{"compound": "Co1 Ga1 Ge1", "space_group": "P4/nmm, #129", "method": "r2SCAN meta-GGA", "remark": "the magnetic order is undecided", "net magnetic moment [μB/atom]": 0.00}
{"compound": "O6 Sn2 Ta1", "space_group": "P2_1/c, #14", "method": "r2SCAN+rVV10", "net magnetic moment [μB/atom]": 0.00}
{"compound": "Fe1 Mn3 Zr2", "space_group": "Ama2, #40", "method": "r2SCAN meta-GGA", "net magnetic moment [μB/atom]": 0.00}
{"compound": "N11 Ti6 V6", "space_group": "C2/m, #12", "method": "r2SCAN meta-GGA", "shear modulus [GPa]": 174, "Young's modulus [GPa]": 418}